r2SCAN+rVV10 run on Rb3NbTe2Se2 (space group Pnma), (110) surface finished: surface energy γ = 0.3 J/m²